DFT results

TiAl3Rb3O8 (space group Pnma) was studied in r2SCAN+rVV10, where its electron self-trapping energy equals 1.04 eV, its depth of the self-trapped electron's level equals 2.31 eV and its depth of the level of an electron self-trapped on Ti equals 2.31 eV.
Ti4YBa2NaO12 (space group P2/c) was studied in DFT-r2SCAN, where its electron self-trapping energy equals 0.84 eV, its depth of the self-trapped electron's level equals 1.98 eV and its depth of the level of an electron self-trapped on Ti equals 1.98 eV.